We ran r²SCAN+rVV10 shifted to the HSE06 gap on trigonal Cs6Po2O [P-3m1] and found that its calculated onset above band gap is 0.12 eV, its onset of direct absorption at 10 per μm is 2.92 eV, its direct absorption at 589 nm is 0.00 per μm and its efficiency of an ideal solar cell 0.5 μm thick by direct absorption is 12.8 %.

We ran DFT-r2SCAN on Mg8Ni4B [Fd-3m] and found that its permittivity at 633 nm (ε1) is -11 and its permittivity at 633 nm (ε2) is 27.